SnSiO4 (Cmmm) by r2SCAN+rVV10 -> heat of formation -2.38 eV per atom
CdPtIn (F4̄3m) by hybrid DFT (HSE06) -> average DOS within approximately ±0.4 eV of the Fermi level 0.367 states/eV per atom, maximum phonon frequency at Γ (simulation cell) 155.6 cm^-1
NaMoGa2F6 (Fm-3m) by r2SCAN+rVV10 -> computed E_g 1.16 eV
SrScInO₄ (Cmc2₁) by AK13 (remark: doubtful) -> m_h* (harmonic average over directions) 2.647 m₀